DFT results

crystal & symmetry & system & theory & remark & total spin moment m_s of the cell [Bohr magnetons] & maximum spin magnetic moment on a single atom [Bohr magnetons] \\
\hline
Mo₂W₂S₃Te₅ & P3m1, No. 156 & tungsten-site niobium (NbW) (next to 6 Te), 25% Nb & r2SCAN+rVV10 & doubtful: the moment doesn't fit the electron count, so bands are partly filled on this k-mesh & 0.855 & 0.390 \\
paratellurite (TeO₂) & - & oxygen-site phosphorus (PO), 6.25% P & r2SCAN+rVV10 & - & 1 & 0.474 \\